Computed values

- tetragonal Sc2ZrRh5Si2 (P4/mbm, No. 127): DFT (r2SCAN) number of electrons in occupied 3d states per Sc atom 1.7, occupied Sc 3d band centre relative to E_F -2.60 eV, number of electrons in occupied 4d states per Zr atom 2.9, occupied Zr 4d band centre relative to E_F -2.85 eV, number of electrons in occupied 4d states per Rh atom 8.4, occupied Rh 4d band centre relative to E_F -3.20 eV
- orthorhombic Sc6MgNi2 (Immm, No. 71): DFT (r2SCAN) magnetization M 0.0 Bohr magnetons per atom